Calculated properties

When P42/nmc tetragonal ZrO2:(Gd,F), Gd on 6.25% of cation sites, F on 3.12% of anion sites (stress-free, one quasi-random Zr30Gd2O62F2 cell) is calculated with HSE06 (remark: the same calculation in r2SCAN+rVV10 missed its lab check), the mean static permittivity (at fixed strain) is 49.3, the lowest principal static permittivity (at fixed strain) is 19.5, the middle principal static permittivity (at fixed strain) is 61.8 and the highest principal static permittivity (at fixed strain) is 66.7.
When Gd-doped monoclinic ZrO2 (P21/c) with Gd on 18.8% of cation sites and charge-compensating vacancies on 4.69% of O sites (stress-free, one quasi-random Zr26Gd6O61 cell) is calculated with r2SCAN, the mean static permittivity (at fixed strain) is 19.6, the lowest principal static permittivity (at fixed strain) is 17.2, the middle principal static permittivity (at fixed strain) is 20.2 and the highest principal static permittivity (at fixed strain) is 21.3.
When Mg-doped monoclinic ZrO2 (P21/c) with Mg on 6.25% of cation sites and charge-compensating vacancies on 3.12% of O sites (clamped to the polar phase's (001) plane at -2% biaxial strain, in its own lowest orientation, one quasi-random Zr30Mg2O62 cell) is calculated with r2SCAN+rVV10 (remark: not checked against measurements), the mean static permittivity (at fixed strain) is 18.2, the static permittivity normal to the film (at fixed strain, with its long axis along the film's normal and its twofold axis in the film's plane) is 16.1, the mean optical permittivity is 4.74, the lowest principal static permittivity (at fixed strain) is 16.0, the middle principal static permittivity (at fixed strain) is 19.0 and the highest principal static permittivity (at fixed strain) is 19.6.
We ran r2SCAN+rVV10 with PBEsol's Born charges and ε∞ on tin-alloyed rutile TiO2 containing 1 Sn in place of Ti per 8 formula units ((110) film at -2% biaxial strain, space group C2/m, the ideal rutile cell's axes a ≤ b, single domain at 0 K and fixed strain) (remark: this method missed its lab check; undoped rutile TiO2 comes out much too soft) and found that its mean static permittivity is 72.6, its static permittivity normal to the film is 89.0, its static permittivity along a is 74.5, its static permittivity along b is 74.5 and its static permittivity along c is 68.9.